DFT results

A neutral lanthanum vacancy in Al4 La1 Nb2 (I4/mmm) (28-atom supercell) was studied in DFT-LDA, where its density of states within about 0.4 eV of the Fermi level equals 0.710 states/eV per atom.
The (110) surface plane of Cu1 Pd1 V3 (I4mm) (6.4 Å thick) was studied in DFT (r2SCAN), where its work function equals 4.7 eV.